{"compound": "BaVBiO6", "space_group": "P312", "method": "MS1", "remark": "doubtful", "harmonic mean of the directional hole effective masses [m₀]": 2.535}
{"compound": "SnHgS2", "space_group": "P-3m1", "method": "r²SCAN", "harmonic mean of the directional hole effective masses [m₀]": 0.529}
{"compound": "Ba2MgS2BrCl", "space_group": "I4mm", "method": "MS1", "harmonic mean of the directional hole effective masses [m₀]": 0.842, "mixing energy relative to Ba2MgS2Br2 and Ba2MgS2Cl2 in the I4/mmm structure [meV/atom]": 1.055}
{"compound": "In3P2As", "space_group": "P63mc", "method": "LDA", "remark": "doubtful: the gap is so narrow that the bands may be inverted", "harmonic mean of the directional hole effective masses [m₀]": 0.065}
{"compound": "Pb3SrTa2O9", "space_group": "P6_3/m", "method": "r²SCAN+rVV10", "harmonic mean of the directional hole effective masses [m₀]": 1.018}
{"compound": "Sr2PtSe", "space_group": "P4/mmm", "method": "TASK", "remark": "doubtful", "harmonic mean of the directional hole effective masses [m₀]": 0.580}
{"compound": "YSc2In3N6", "space_group": "P3m1", "method": "r²SCAN+rVV10", "harmonic mean of the directional hole effective masses [m₀]": 0.428}
{"compound": "Rb6H4IBr", "space_group": "C2/m", "method": "r²SCAN", "remark": "doubtful", "harmonic mean of the directional hole effective masses [m₀]": 2.708}
{"compound": "KNa2VSe4", "space_group": "I-42m", "method": "r²SCAN+D3(BJ)", "harmonic mean of the directional hole effective masses [m₀]": 0.985}
{"compound": "TlMgYCl6", "space_group": "P312", "method": "PBEsol", "harmonic mean of the directional hole effective masses [m₀]": 0.794, "Voigt–Reuss–Hill shear modulus [GPa]": 7.52, "polycrystalline Young's modulus (Hill) [GPa]": 19.92, "elastic stiffness coefficient c11 [GPa]": 39.71, "elastic stiffness coefficient c12 [GPa]": 20.74}
{"compound": "ordered Sc0.2Al0.8N", "space_group": "I-4m2", "method": "LDA", "harmonic mean of the directional hole effective masses [m₀]": 1.305}
{"compound": "Mg4SSeTe2", "space_group": "Amm2", "method": "PBEsol", "remark": "doubtful", "harmonic mean of the directional hole effective masses [m₀]": 0.495}
{"compound": "K6B2Sb3As", "space_group": "P1", "method": "TASK", "harmonic mean of the directional hole effective masses [m₀]": 1.008}
{"compound": "IrAlS", "space_group": "Pmn2_1", "method": "TASK", "harmonic mean of the directional hole effective masses [m₀]": 0.499}
{"compound": "K2Cd2SSe2", "space_group": "C2/m", "method": "PBEsol", "remark": "doubtful", "harmonic mean of the directional hole effective masses [m₀]": 0.587}
{"compound": "Ge3Si11", "space_group": "R3m", "method": "r²SCAN+SOC", "harmonic mean of the directional hole effective masses [m₀]": 0.195}
{"compound": "Ti2Si3C5", "space_group": "P3m1", "method": "PBEsol", "remark": "doubtful", "harmonic mean of the directional hole effective masses [m₀]": 0.874}
{"compound": "CsRb2TlCl4", "space_group": "I4/mmm", "method": "PBEsol", "harmonic mean of the directional hole effective masses [m₀]": 0.672, "Voigt–Reuss–Hill shear modulus [GPa]": 7.74, "polycrystalline Young's modulus (Hill) [GPa]": 20.23, "elastic stiffness coefficient c11 [GPa]": 39.64, "elastic stiffness coefficient c12 [GPa]": 5.85, "elastic stiffness coefficient c13 [GPa]": 6.28}
{"compound": "Cs3RbCu2P2", "space_group": "Pm", "method": "vdW-DF2", "harmonic mean of the directional hole effective masses [m₀]": 0.965}
{"compound": "InAlO3", "space_group": "C2/m", "method": "r²SCAN+D3(BJ)", "remark": "doubtful", "harmonic mean of the directional hole effective masses [m₀]": 2.397}
{"compound": "Hf4N4SO", "space_group": "Cmmm", "method": "r²SCAN", "remark": "doubtful", "harmonic mean of the directional hole effective masses [m₀]": 0.618}
{"compound": "Li4SrAs2", "space_group": "R-3m", "method": "PBEsol", "harmonic mean of the directional hole effective masses [m₀]": 0.339, "Voigt–Reuss–Hill shear modulus [GPa]": 33.85, "polycrystalline Young's modulus (Hill) [GPa]": 78.97, "elastic stiffness coefficient c11 [GPa]": 96.97, "elastic stiffness coefficient c12 [GPa]": 16.78}
{"compound": "Sc2O2S", "space_group": "P-3m1", "method": "r²SCAN", "harmonic mean of the directional hole effective masses [m₀]": 0.726}
{"compound": "GaAl3Sb2As2", "space_group": "Pmm2", "method": "PBEsol", "harmonic mean of the directional hole effective masses [m₀]": 0.157, "Voigt–Reuss–Hill shear modulus [GPa]": 34.03, "polycrystalline Young's modulus (Hill) [GPa]": 86.11, "highest Γ-point phonon frequency of the simulation cell [cm^-1]": 347.2, "mixing energy relative to GaAl3As4 and GaAl3Sb4 in the Pmm2 structure [meV/atom]": 32.62, "Poisson's ratio (Voigt–Reuss–Hill average)": 0.265}